When CsRbPb2F6 (space group Pmc21) (element: F, temperature: 800, vacancies: 0) is calculated with PET-MAD corrected by r²SCAN, by classical dynamics, the Arrhenius activation energy of fluorine diffusivity in the pristine bulk crystal from MD simulations using a DFT-corrected machine-learning potential is 0.74 eV.